{"formula": "monoclinic RbPbBiFe2S6", "sg": "C2/m", "xc": "r²SCAN linear response, mean field", "molecular-field Néel point from a linear-response calculation [K]": 1250}
{"formula": "orthorhombic SrCaCo2O5 (strontium calcium cobalt oxide)", "sg": "Pmmm", "xc": "r²SCAN linear response, mean field", "molecular-field Néel point from a linear-response calculation [K]": 1206}
{"formula": "monoclinic Li2VO2F", "sg": "C2/m", "case": "transition: Néel", "xc": "r²SCAN linear response, mean field", "molecular-field Néel point from a linear-response calculation [K]": 519}
{"formula": "orthorhombic K2Sr2CuO2(CO3)2", "sg": "Cmce", "xc": "r²SCAN linear response, mean field", "molecular-field Néel point from a linear-response calculation [K]": 366}
{"formula": "tetragonal K2CoPdF6 (potassium cobalt palladium fluoride)", "sg": "P4/m", "xc": "r²SCAN linear response, mean field", "molecular-field Néel point from a linear-response calculation [K]": 641}
{"formula": "orthorhombic VCl2 (vanadium chloride)", "sg": "Pmma", "xc": "r²SCAN linear response, mean field", "molecular-field Néel point from a linear-response calculation [K]": 619}
{"formula": "rock-salt MnTe", "sg": "Fm-3m", "xc": "r²SCAN linear response, mean field", "molecular-field Néel point from a linear-response calculation [K]": 124}
{"formula": "trigonal BaFeON", "sg": "P31", "xc": "r²SCAN linear response, mean field", "molecular-field Néel point from a linear-response calculation [K]": 2179}
{"formula": "tetragonal Cs2CoPdF6 (cesium cobalt palladium fluoride)", "sg": "P4/mmm", "case": "transition: Néel", "xc": "r²SCAN linear response", "molecular-field Néel point from a linear-response calculation [K]": 751, "Curie-Weiss temperature from linear response [K]": -380, "width of the magnon spectrum calculated by linear response [meV]": 283, "linear-response magnon speed [km s⁻¹]": 34.4}
{"formula": "alpha-BiFeO3", "case": "transition: Néel", "xc": "r²SCAN linear response, mean field", "molecular-field Néel point from a linear-response calculation [K]": 903}
{"formula": "monoclinic Ba2Ru2O7 (barium ruthenium oxide)", "sg": "C2", "case": "transition: Néel", "xc": "r²SCAN linear response, mean field", "molecular-field Néel point from a linear-response calculation [K]": 656}
{"formula": "orthorhombic Mn2O3 (manganese oxide)", "sg": "Immm", "xc": "r²SCAN linear response, mean field", "molecular-field Néel point from a linear-response calculation [K]": 835}
{"formula": "CsVF3", "sg": "P63/mmc", "case": "transition: Néel", "xc": "r²SCAN linear response, mean field", "molecular-field Néel point from a linear-response calculation [K]": 575}
{"formula": "TiReF8", "sg": "Cmmm", "case": "transition: Néel", "xc": "r²SCAN linear response, mean field", "molecular-field Néel point from a linear-response calculation [K]": 56}
{"formula": "rhombohedral PbOs2O6 (lead osmium oxide)", "sg": "R32", "xc": "r²SCAN linear response, mean field", "molecular-field Néel point from a linear-response calculation [K]": 978}
{"formula": "monoclinic LiMnO2 (lithium manganese oxide)", "sg": "P21/c", "xc": "r²SCAN linear response, mean field", "molecular-field Néel point from a linear-response calculation [K]": 520}
{"formula": "tetragonal SrLaCuCoO5", "sg": "P4mm", "xc": "r²SCAN linear response, mean field", "molecular-field Néel point from a linear-response calculation [K]": 893}
{"formula": "triclinic AuVF7 (gold vanadium fluoride)", "sg": "P1", "xc": "r²SCAN linear response, mean field", "molecular-field Néel point from a linear-response calculation [K]": 299}
{"formula": "tetragonal Ge2VO6", "sg": "P42/mnm", "case": "transition: Néel", "xc": "r²SCAN+U linear response", "molecular-field Néel point from a linear-response calculation [K]": 29, "Curie-Weiss temperature from linear response [K]": -27, "width of the magnon spectrum calculated by linear response [meV]": 17, "linear-response magnon speed [km s⁻¹]": 9.5}
{"formula": "tetragonal KNiFeF6 (potassium nickel iron fluoride)", "sg": "P4mm", "xc": "r²SCAN linear response, mean field", "molecular-field Néel point from a linear-response calculation [K]": 485}
{"formula": "CrPaTcO6", "sg": "P312", "case": "transition: Néel", "xc": "r²SCAN linear response, mean field", "molecular-field Néel point from a linear-response calculation [K]": 322}
{"formula": "orthorhombic Sr2CrOsO6 (strontium chromium osmium oxide)", "sg": "Pmma", "xc": "r²SCAN linear response, mean field", "molecular-field Néel point from a linear-response calculation [K]": 737}
{"formula": "rhombohedral MnFeVTe3 (manganese iron vanadium telluride)", "sg": "R3m", "case": "transition: Néel", "xc": "r²SCAN linear response, mean field", "molecular-field Néel point from a linear-response calculation [K]": 305}
{"formula": "LaAc3Fe4O12", "sg": "P42/nmc", "xc": "r²SCAN linear response, mean field", "molecular-field Néel point from a linear-response calculation [K]": 940}